Computed values

4H-silicon carbide (space group P63mc, No. 186), Mg_Si-Ti_Si, 4H polytype, charge -1, spin 1/2, on the quasi-cubic site of Si and the quasi-cubic site of Si, about C1 symmetry, nucleus: C with 4 Si at 1.88 to 1.90 Å, 2.86 Å from the atom with the most spin by DD-PBE0 on HSE06 geometries => carbon-13 contact hyperfine coupling 13.4 MHz, dipolar part of the ¹³C hyperfine interaction, (A∥ − A_iso)/2 7.19 MHz, N↑ − N↓ in the atom's Voronoi cell 0.064 electrons
carbon (C) (space group Fd-3m, No. 227), Si_C-V_C, charge -1, spin 1/2, about C2h symmetry, nucleus: C with 4 C at 1.53 to 1.55 Å, 2.46 Å from the atom with the most spin, mean of 4 alike by PBEsol on HSE06 geometries => carbon-13 contact hyperfine coupling 6.52 MHz, dipolar part of the ¹³C hyperfine interaction, (A∥ − A_iso)/2 1.97 MHz, N↑ − N↓ in the atom's Voronoi cell 0.013 electrons